Simulation summary

Calculations on hexagonal BaCu₂Pd₃ (P6/mmm, no. 191) with r2SCAN+rVV10 yield a crystal density of 9.05 g/cm^3, an E_hull (compound itself excluded from the hull) of 12 meV/atom, a cohesive energy E_c of 4.34 eV per atom and an electronic density of states at the Fermi level N(E_F) of 0.31 per eV per atom.

Calculations on trigonal Ba₆O₁₄Ru₃ (P3, no. 143) with r²SCAN yield a crystal density of 5.43 g/cm^3, an E_hull (compound itself excluded from the hull) of 99 meV/atom, a cohesive energy E_c of 5.22 eV per atom and an electronic density of states at the Fermi level N(E_F) of 0.39 per eV per atom.

Calculations on tetragonal As₁₆Be₇NaSn₈ (I-4, no. 82) with r²SCAN yield a crystal density of 5.04 g/cm^3, an E_hull (compound itself excluded from the hull) of 62 meV/atom, a cohesive energy E_c of 3.32 eV per atom and an electronic density of states at the Fermi level N(E_F) of 0.15 per eV per atom.

With r2SCAN+rVV10, we obtain for SrPd4Al8 (I4/mmm) a crystal density of 5.68 g/cm^3, an E_hull (compound itself excluded from the hull) of 26 meV/atom, a cohesive energy E_c of 4.49 eV per atom and an electronic density of states at the Fermi level N(E_F) of 0.25 per eV per atom.

Calculations on triclinic Ni₃₆O₄₀PbZn₃ (P-1, no. 2) with HSE06 yield a crystal density of 7.01 g/cm^3 and an E_hull (compound itself excluded from the hull) of 51 meV/atom.

Calculations on cubic Nb₂O₆Sr (Fm-3m, no. 225) with r2SCAN+rVV10 yield a crystal density of 4.98 g/cm^3, an E_hull (compound itself excluded from the hull) of 90 meV/atom and a cohesive energy E_c of 6.71 eV per atom. Experimentally, Nb2O6Sr (monoclinic, P21/c) has a density of 5.11 g/cm³ (298 K).

With HSE06, we obtain for trigonal GdLa₂O₃ (P-3m1, no. 164) a crystal density of 8.32 g/cm^3 and an E_hull (compound itself excluded from the hull) of 116 meV/atom.

With HSEsol, we obtain for monoclinic Ag₁₆Ca₇HgTe₁₆ (C2/m, no. 12) a crystal density of 6.61 g/cm^3 and an E_hull (compound itself excluded from the hull) of 19 meV/atom.

Calculations on fresnoite (Ba₂O₈Si₂Ti) with r²SCAN yield a crystal density of 4.41 g/cm^3, an E_hull (compound itself excluded from the hull) of -19 meV/atom and a cohesive energy E_c of 6.41 eV per atom. Experimentally, it has a density of 4.43 g/cm³ (fresnoite).

Calculations on orthorhombic Au₈Ta (Immm, no. 71) (treated as non-magnetic) with r²SCAN yield a crystal density of 18.49 g/cm^3, a cohesive energy E_c of 3.90 eV per atom and an electronic density of states at the Fermi level N(E_F) of 0.417 per eV per atom.

Calculations on trigonal Fe₂MgO₆ (P-31m, no. 162) with r²SCAN yield a crystal density of 4.41 g/cm^3, an E_hull (compound itself excluded from the hull) of 6 meV/atom and a cohesive energy E_c of 4.74 eV per atom.

Calculations on monoclinic In₂O₃ (C2/m, no. 12) (treated as non-magnetic) with r²SCAN yield a crystal density of 6.99 g/cm^3 and a cohesive energy E_c of 4.43 eV per atom. As measured, In2O3 (Ia-3) has a cohesive energy of 4.49 eV per atom. As measured, In2O3 (cubic, Ia-3) has a density of 7.18 g/cm³ (298 K).